Simulation summary

crystal & case & functional & remark & infrared intensity (per cell, field normal to the surface) [km/mol] \\
\hline
otherwise clean Si(001)-2×1 & band of the bend of GeH bonded to three Si (2 modes per cell) at the reacting site before the step Cl* + H* → HCl(g) (at the two atoms of one dimer (Si-Cl and Ge-H)), 2.4 nm² cell & rev-vdW-DF2 & not checked against measurements & 4.6 \\